{"compound": "amorphous In2O3", "system": "In atom (bonded to 6 O; 3.40 Å from the defect) at an O vacancy holding two H (charge +2; as one H on metal and a hydroxyl; the missing O was bonded to 4 In; nearest metals In at 2.0 Å, In at 2.3 Å, In at 2.4 Å, In at 3.0 Å and In at 3.7 Å)", "method": "r²SCAN", "remark": "such values missed their lab check, which had only other elements; a learned potential made the glass", "¹¹⁵In NMR quadrupolar coupling parameter C_Q [MHz]": -271, "quadrupole asymmetry parameter η": 0.28}
{"compound": "single Ir adatom at an Ru-substituted B-type step of Ir(111), with every second edge atom replaced by Ru", "method": "RPBE", "remark": "the same calculation in r2SCAN+rVV10 missed its lab check on barriers; the added element's arrangement is assumed", "Ea for hopping on the upper terrace [eV]": 0.408, "step-edge diffusion barrier (hopping along the step's foot) [eV]": 0.827, "energy barrier for an adatom at the upper step edge to hop down to the lower terrace [eV]": 0.350, "ES barrier for descent by hopping, E_saddle(step) − E_saddle(terrace) [eV]": -0.339, "Ea for step descent by exchange (initial state at the upper step edge) [eV]": 0.595, "excess energy of the exchange-descent transition state over the terrace-diffusion transition state [eV]": -0.094}
{"compound": "Cl-loss channel forming TaH2Cl⁻ in DEA to gaseous TaH2Cl2", "method": "ωB97M-V//ωB97X-D3(BJ)", "remark": "not checked against measurements; a ground state's spin is unsure", "thermochemical onset at 0 K [eV]": 4.00}
{"compound": "hexagonal La2O3", "space_group": "P-3m1", "system": "manganese replacing lanthanum (Mn_La), μ_tot(q = +2) = 2 μB, μ_tot(q = +1) = 3 μB", "method": "HSE06", "remark": "one charge is never the lowest (negative U); the carrier changes its orbital on the way; such barriers missed their lab check, and real ones can be far lower", "Marcus barrier for electron capture in charge state +2 [eV]": 0.80}
{"compound": "scission of chemisorbed Co(CH2CHCH2) into adsorbed Co and adsorbed CH2CHCH2 on Si-terminated CoSi2(111)", "method": "optB88-vdW//rev-vdW-DF2", "remark": "this method puts whole depositions too far uphill", "reaction energy relative to isolated adsorbed species, without coadsorbate interactions [eV]": 0.60}
{"compound": "reaction Hf(cyclo[CCHCHCHCH])* → Hf* + cyclo[CCHCHCHCH]* on Hf/N-terminated HfN(100)", "method": "RPBE//rev-vdW-DF2", "remark": "the program warned about an electronic state; DFT didn't follow the whole path", "activation barrier relative to the adsorbed reactant [eV]": 2.41}
{"compound": "NH3 adsorbed on chlorinated m-HfO2(-111) (2.3 nm⁻² terminal Cl, 6.9 nm⁻² bridging Cl)", "system": "non-dissociative adsorption, θ = 0.76 nm⁻²", "method": "r2SCAN+rVV10", "shortest bond length between an N atom of the adsorbate and an Hf atom of the surface [Å]": 2.47, "largest change in N-H bond length on adsorption [Å]": 0.008}
{"compound": "the gas-phase reaction V(OiPr)4 → V(OH)(OiPr)3 + propene", "method": "transition-state theory on PBE0-D3(BJ)", "remark": "not checked against measurements", "common logarithm of the unimolecular rate coefficient in the high-pressure limit (s⁻¹), 200 °C": -13.3, "common logarithm of the unimolecular rate coefficient in the high-pressure limit (s⁻¹), 300 °C": -8.5, "common logarithm of the unimolecular rate coefficient in the high-pressure limit (s⁻¹), 400 °C": -5.1}
{"compound": "diamond cubic Si", "system": "scandium interstitial defect (Sc_i), charge +2, spin 1/2, about C3v symmetry, nucleus: Si with 4 Si at 2.36 Å, 4.53 Å from the atom with the most spin, mean of 3 alike", "method": "DD-PBE0 on HSE06 geometries", "remark": "the isotropic part lacks core polarization", "isotropic HFCC of ²⁹Si [MHz]": -21.1, "b(²⁹Si) (A∥ = a + 2b) [MHz]": -0.42}
{"compound": "gas-phase dissociative electron attachment e⁻ + W(OMe)4 → W(OMe)3⁻ + OCH3", "method": "B2GP-PLYP-D3(BJ)//ωB97X-D3(BJ)", "remark": "not checked against measurements; spin-contaminated", "thermochemical onset at 0 K [eV]": 4.07}
{"compound": "gaseous Co(NMe2)⁻", "system": "quartet, anion of: (dimethylamido)cobalt", "method": "r2SCAN-D4//ωB97X-D3(BJ)", "remark": "the doublet is spin-contaminated, so the true gap may differ much", "ΔEel(quartet → doublet) [eV]": 0.36}
{"compound": "gaseous PN", "system": "name: phosphorus mononitride", "method": "CCSD(T)//ωB97X-D3(BJ)", "remark": "not checked against measurements", "AIE [eV]": 11.85, "electron affinity at the fixed neutral geometry [eV]": -0.04, "adiabatic electron affinity [eV]": 0.11, "vertical electron detachment energy of the anion [eV]": 0.11}
{"compound": "gaseous SiMe2Br2", "system": "name: dibromodimethylsilane", "method": "B2GP-PLYP-D3(BJ)//ωB97X-D3(BJ)", "remark": "not checked against measurements", "ionization energy without geometry relaxation [eV]": 10.25, "AIE [eV]": 9.70, "adiabatic electron affinity [eV]": 0.25, "vertical electron detachment energy of the anion [eV]": 2.21}
{"compound": "gas-phase dissociative electron attachment e⁻ + HfEtCl → HfEt⁻ + Cl", "method": "r2SCAN-D4//ωB97X-D3(BJ)", "remark": "not checked against measurements; the spin-orbit correction may lower a closed shell slightly too much", "thermochemical onset at 0 K [eV]": 5.09}
{"compound": "Hf5Si3", "space_group": "P6_3/mcm", "method": "rev-vdW-DF2", "highest phonon wavenumber, LO-TO splitting not included [cm-1]": 371, "E_ZPE [eV atom⁻¹]": 0.035, "S_vib at 298 K per mole of formula units [J/(mol K)]": 256.3}
{"compound": "boron-doped Al0.75Sc0.25N, hexagonal BN-like polymorph with planarity enforced, 8.33% cation-site doping", "system": "pinned to the wurtzite polymorph's (0001) surface mesh, biaxial in-plane strain of +2%, cation disorder from a single Al32Sc12B4N48 SQS", "method": "LDA", "remark": "not checked against measurements", "energy above the wurtzite film [meV per formula unit]": 102.6}